{"compound": "Cs2SrMgBi2", "space_group": "P-4m2", "method": "WC", "calculated largest energy gap near the Fermi level [eV]": 0.551, "calculated energy of the lowest unoccupied state relative to the highest occupied state [eV]": 0.551}
{"compound": "TiMo3S8", "space_group": "Pmm2", "system": "neutral S vacancy (site 1 of 4), 24-atom cell", "method": "GFN1-xTB (tight binding)", "near-Fermi-level density of states (DOS, window half-width ≈ 0.4 eV) [states/eV per atom]": 0.491}
{"compound": "Ag3Bi3ZrS8", "space_group": "R-3m", "method": "LDA", "calculated largest energy gap near the Fermi level [eV]": 0.560, "calculated energy of the lowest unoccupied state relative to the highest occupied state [eV]": 0.560}
{"compound": "Pd3Se4", "space_group": "C2/m", "system": "(110) face, t_film = 10.9 Å", "method": "rMS-RPBEl", "remark": "doubtful: it includes the strain energy of another functional's geometry", "specific surface energy [J/m^2]": 0.3}
{"compound": "CaFeO3", "space_group": "Pnma", "system": "neutral H interstitial defect, 40 atoms per supercell, pure elements as reference", "method": "HSE", "remark": "doubtful: it includes the strain energy of another functional's geometry", "E_f [eV]": -1.1}
{"compound": "AgTlI2", "space_group": "I4/mcm", "system": "(100) face, t_film = 8.2 Å", "method": "HSE", "calculated direct band gap [eV]": 2.534}
{"compound": "ZnGa2PoTe3", "space_group": "Cm", "method": "GGA-PBEsol", "average volume per atom [Å³ per atom]": 30}
{"compound": "KLiS", "space_group": "P6_3/mmc", "system": "(11-20) face, t_film = 4.2 Å", "method": "GGA-PBEsol", "calculated bandgap [eV]": 2.1}